At the optB88-vdW on rev-vdW-DF2 geometries level, an ordered monolayer of the phosphonic acid C10H6F17O3P (R-PO(OH)2 → RPO3H* + ½ H2, R = 1H,1H,2H,2H-perfluorodecyl) on clean Cu(111) (1-molecule cell, 2.6 molecules/nm²) (remark: not checked against measurements; noisy by about 0.05 eV) shows a work function Φ of the uncoated substrate of 5.09 eV.
At the BEEF-vdW on rev-vdW-DF2 geometries level, an ordered monolayer of the carboxylic acid C13H26O2 (R-COOH → RCOO* + ½ H2, R = dodecyl) on bare Ta(110) (3.72 molecules per nm², 2 per cell) (remark: not checked against measurements) shows a work function Φ of the uncoated substrate of 5.01 eV.
According to optB88-vdW on rev-vdW-DF2 geometries, an ordered monolayer of the carboxylic acid C11H5F17O2 (R-COOH → RCOO* + ½ H2, R = 1H,1H,2H,2H-perfluorodecyl) on clean Ru(0001) (1-molecule cell, 2.27 molecules/nm²) (remark: not checked against measurements; noisy by about 0.05 eV) has a work function Φ of the uncoated substrate of 5.32 eV.
At the optB88-vdW on rev-vdW-DF2 geometries level, an ordered monolayer of the phosphonic acid C10H6F17O3P (R-PO(OH)2 → RPO3H* + ½ H2, R = 1H,1H,2H,2H-perfluorodecyl) on clean W(110) (1-molecule cell, 2.36 molecules/nm²) (remark: not checked against measurements; noisy by about 0.05 eV) shows a work function Φ of the uncoated substrate of 5.06 eV.
According to rev-vdW-DF2, an ordered monolayer of the carboxylic acid C12H24O3 (R-COOH → RCOO* + ½ H2, R = 11-hydroxyundecyl) on clean Mo(110) (1-molecule cell, 3.58 molecules/nm²) (remark: not checked against measurements) has a work function Φ of the uncoated substrate of 4.86 eV.
At the optB88-vdW on rev-vdW-DF2 geometries level, an ordered monolayer of the phosphonic acid C11H25O4P (R-PO(OH)2 → RPO3H* + ½ H2, R = 11-hydroxyundecyl) on clean Co(0001) (1-molecule cell, 3.81 molecules/nm²) (remark: not checked against measurements; noisy by about 0.05 eV) shows a work function Φ of the uncoated substrate of 5.23 eV.
At the optB88-vdW on rev-vdW-DF2 geometries level, an ordered monolayer of the phosphonic acid C12H27O3P (R-PO(OH)2 → RPO3H* + ½ H2, R = dodecyl) on clean Au(111) (1-molecule cell, 4.58 molecules/nm²) (remark: not checked against measurements; noisy by about 0.05 eV; without the herringbone reconstruction) shows a work function Φ of the uncoated substrate of 5.48 eV.
At the optB88-vdW on rev-vdW-DF2 geometries level, an ordered monolayer of the alkyne C14H26 (R-C≡CH → RCC* + ½ H2, R = dodecyl) on adsorbate-free TiN(100) (2-molecule cell, 3.2 molecules/nm²) (remark: not checked against measurements; noisy by about 0.05 eV) shows a work function Φ of the uncoated substrate of 3.19 eV.
According to r2SCAN+rVV10 on rev-vdW-DF2 geometries, an ordered monolayer of the phosphonic acid C12H27O3P (R-PO(OH)2 → RPO3H* + ½ H2, R = dodecyl) on clean Ir(111) (1-molecule cell, 3.93 molecules/nm²) (remark: not checked against measurements) has a work function Φ of the uncoated substrate of 5.63 eV.
At the BEEF-vdW on rev-vdW-DF2 geometries level, an ordered monolayer of the thiol C10H5F17S (R-SH → RS* + ½ H2, R = 1H,1H,2H,2H-perfluorodecyl) on clean Ag(111) (1-molecule cell, 3.47 molecules/nm²) (remark: not checked against measurements) shows a work function Φ of the uncoated substrate of 4.63 eV.
According to optB88-vdW on rev-vdW-DF2 geometries, an ordered monolayer of the thiol C18H38S (R-SH → RS* + ½ H2, R = octadecyl) on bare Pt(111) (3.75 molecules per nm², 1 per cell) (remark: not checked against measurements; noisy by about 0.05 eV) has a work function Φ of the uncoated substrate of 5.98 eV.